First-principles data

Formula & Symmetry & Functional & Magnetic moment [μB per atom] \\
\hline
chalcopyrite AgGaS2 & I-42d & r2SCAN+rVV10 & 0.0 \\
vacancy-ordered double perovskite Cs2TiBr6 & - & r2SCAN+rVV10 & 0.0 \\
Ba2SbI & R-3m, no. 166 & r2SCAN+rVV10 & 0.0 \\
Sr2SbI & R-3m & r2SCAN+rVV10 & 0.0 \\
Ca2SbI & R-3m, no. 166 & r2SCAN+rVV10 & 0.0 \\